PbSb2S4 (Pnma): theory against experiment

Band gap: calculated: r2SCAN 0.87 eV | lab: 1.38 eV (zinkenite, F5_6 orthorhombic, 77 K, photoconductivity spectra); 1.13 eV (zinkenite, F5_6 orthorhombic, 300 K, photoconductivity spectra)